First-principles data

Crystal, Symmetry, Case, Method, Result
tetragonal InNi6As, P4/mmm, "neutral V_Ni defect (next to 4 As and 8 Ni), 32 atoms per supercell, pure elements as reference", GGA-PBE, formation enthalpy 0.62 eV
hexagonal Mo3TaSe8, P-6m2, "neutral V_Se defect (site 3 of 4), cell size N_atoms = 36", DFT-LDA, mean density of states in a window of roughly ±0.4 eV centred on E_F 0.262 states/eV per atom